Computed values

Crystal  Space group  Case  Theory  Computed band gap [eV]
LaAu2Ga2  I4/mmm  -  revTPSS  0.00
Mg3ZnO4  P-6m2  -  PBEsol  2.35
NiFe  C2/m  -  PBEsol  0.00
Bi2O2Se  I4/mmm  -1.5% biaxial strain in the (110) plane  r²SCAN  0.83